{"compound": "GB diffusion of O in bcc W (along the Σ5(310)[001] STGB)", "method": "DFT-PBEsol", "remark": "the same calculation in r2SCAN missed its lab check", "energy of the segregated solute minus that at its most stable site in bulk W [eV]": -2.66}